Task: estimate the v2-sregTM result for In$_3$AsS$_3$ (Cm).
Answer: median of the energy distribution of optical transitions 4.732 eV

Task: estimate the PBEsol result for BaSrAs$_2$O$_6$ (Cm).
Answer: median of the energy distribution of optical transitions 6.577 eV

Task: estimate the r2SCAN+D3(BJ) result for C$_2$H$_3$AuClN (P2$_1$/m).
Answer: median of the energy distribution of optical transitions 8.511 eV

Task: estimate the r2SCAN result for Ca$_3$CdS$_4$ (Pmmm).
Answer: median of the energy distribution of optical transitions 6.396 eV

Task: estimate the r2SCANh result for MgGa$_2$SnN$_4$ (Amm2).
Answer: median of the energy distribution of optical transitions 7.724 eV

Task: estimate the r2SCAN result for MgSiO$_3$ post-perovskite ((001) in-plane biaxial strain of -3%).
Answer: median of the energy distribution of optical transitions 15.06 eV, strain energy per atom 27.62 meV/atom and mean biaxial stress (tension positive) -18.69 GPa

Q: What does r2SCAN+rVV10 give for beta-PbO (+2% [010] uniaxial strain)?
A: The median of the energy distribution of optical transitions is 5.303 eV, the strain energy per atom is 0.635 meV/atom and the longitudinal stress in uniaxial tension (+) or compression (−) is 0.752 GPa.

Q: What does r2SCAN give for Ti$_4$Co$_3$IrP$_4$ (P$\bar{4}$3m)?
A: The median of the energy distribution of optical transitions is 3.658 eV.

Task: estimate the rev-vdW-DF2 result for TiZr2S5Se (Cm) (-0.75% biaxial strain in the (001) plane).
Answer: median of the energy distribution of optical transitions 2.332 eV, strain energy per atom 0.770 meV/atom and mean biaxial stress (tension positive) -0.646 GPa

Task: estimate the r2SCAN result for K2TiBr6 (I4/m).
Answer: median of the energy distribution of optical transitions 5.630 eV

Q: What does r2SCAN+rVV10 give for CO$_2$ (Cmce)?
A: The median of the energy distribution of optical transitions is 9.976 eV.

Task: estimate the r2SCAN result for epsilon-Bi$_2$O$_3$ (+1% [100] uniaxial strain).
Answer: median of the energy distribution of optical transitions 6.364 eV

Task: estimate the HSE06+BSE result for PbTiAs2O8 (C2/m) (on the lattice of BaTiAs2O8).
Answer: median of the energy distribution of optical transitions 6.485 eV

Q: What does r2SCAN+D3(BJ) give for HfSn$_4$S$_4$Se$_6$ (P3m1) ((0001) in-plane biaxial strain of +1%)?
A: The median of the energy distribution of optical transitions is 4.911 eV, the strain energy per atom is 2.152 meV/atom and the mean biaxial stress (tension positive) is 1.418 GPa.

Q: What does HSE06+BSE give for KNbO$_3$ (Pm$\bar{3}$m) (-0.5% [001] uniaxial strain)?
A: The median of the energy distribution of optical transitions is 5.287 eV.

Q: What does LDA give for Ca$_2$TeSe$_2$ (I4/mmm)?
A: The median of the energy distribution of optical transitions is 3.411 eV.